Calculated properties

Pd3Ag2Sn (space group P2/m); HSE06; computed band-gap energy: 0.00 eV
triclinic Hf$_3$Ta$_3$NbC$_7$ (space group P1), neutral Hf monovacancy (site 3 of 3), pure-element reservoirs, 28-atom supercell; PBEsol (remark: doubtful: it relaxed to a cell whose proportions differ from the given one's by over 8%); ΔE$_f$: 6.72 eV
tetragonal Cu$_8$P (space group I4/mmm), (100) surface plane, 15.1 Å thick film; r2SCAN; surface energy: 1.57 J/m^2
orthorhombic WTiC$_2$ (space group Pmm2); r2SCAN; unit-cell parameter a: 2.783 Å; unit cell dimension b: 2.952 Å; lattice constant c: 5.167 Å
monoclinic In$_4$BSb$_5$ (space group Cm), neutral O interstitial, 30 atoms per supercell; TM; density of electronic states g(E) within roughly 0.4 eV on either side of the Fermi level: 0.033 states/eV per atom
tetragonal Be$_2$SnSiP$_4$ (space group I$\bar{4}$), In incorporated on the Si sublattice, substitution level 1/5; PBEsol; energy of substitution: 1.17 eV
Co$_2$PdNi$_2$, (10$\bar{1}$1) slab, thickness t ≈ 9 Å (ordered-cell indices), Pt substitution at the outermost Pd sites; PBEsol; computed band-gap energy: 0.00 eV
orthorhombic copper metagermanate (space group Pmma), Zn incorporated on the Ge sublattice, substitution level 1/8; r2SCAN+D3(BJ) (remark: not the ground state); energy of substitution: 2.68 eV
CaMgP (space group I4/mmm), (100) surface, 8.2 Å film; r2SCAN (remark: doubtful: the gap is so narrow that the bands may be crossed or inverted); computed minimum direct band gap: 0.558 eV
tetragonal CdZn$_3$O$_4$ (space group I$\bar{4}$2m), (100) surface plane, 7.0 Å thick film; HSE06; surface energy: 1.98 J/m^2
tetragonal KAcCl$_4$ (space group P4/mmm); PET-OMat-S (machine-learned potential); polycrystalline shear modulus in the Voigt-Reuss-Hill approximation: 12.05 GPa; VRH Young's modulus: 31.25 GPa; elastic constant C$_{11}$: 53.00 GPa; elastic constant C$_{12}$: 26.26 GPa; elastic constant C$_{13}$: 11.87 GPa; elastic constant C$_{33}$: 35.01 GPa
orthorhombic Pb$_2$SBr$_2$ (space group Cmcm), isolated sheet, 2-layer stack; r2SCAN+rVV10; energy of cleavage: 0.49 J/m^2
β-platinic oxide; r2SCAN; E$_f$: -0.64 eV per atom [observed: PtO2 (phase not stated): formation enthalpy -134 kJ/mol (298 K)]
monoclinic B$_8$P$_2$As$_2$BiSb$_3$ (space group Pm); PBEsol; computed band-gap energy: 0.31 eV
tetragonal PdAu$_4$Ag$_3$ (space group I4/mmm), (100) surface plane, 6.1 Å thick film; r2SCAN+SOC; work function: 4.82 eV
orthorhombic Pd$_5$AgAu$_2$ (space group Cmmm); EAM (force field); transverse sound velocity v$_t$ of the polycrystalline aggregate: 1.697 km s⁻¹; Debye temperature Θ$_D$ from the average sound velocity: 229.2 K
MgHgSi2As4 (space group I-4), Ga substituting for Si (site 2 of 2), 1 in 16; HSE06; energy of substitution: 0.48 eV
orthorhombic CaNiIn$_4$ (space group Cmcm), (110) surface plane, 12.7 Å thick film; r2SCAN; work function: 3.76 eV
orthorhombic Gd$_2$ZrO$_5$ (space group Cmcm), (001) surface plane, 10.9 Å thick film; HSE06; maximum local spin moment: 6.913 μB
Pd8InGa2 (space group Immm), (001) surface, 12.1 Å film; r2SCAN; surface energy: 1.50 J/m^2
tetragonal ScZrTi$_2$P$_2$ (space group I4mm), neutral Ti monovacancy, pure-element reservoirs, 30-atom supercell; LDA (remark: doubtful: it includes the strain energy of another functional's geometry); ΔE$_f$: 1.89 eV
RhNiZn2 (space group Fm-3m), (110) surface, 4.1 Å film; LDA (remark: doubtful: it includes the strain energy of another functional's geometry); surface energy: 2.00 J/m^2
orthorhombic K$_3$F$_2$Br (space group Immm), (100) surface plane, 8.5 Å thick film; PBEsol; surface energy: 0.28 J/m^2
Sc2V3O8 (space group C2/m), (100) surface, 14.9 Å film; r2SCAN; maximum local spin moment: 1.487 μB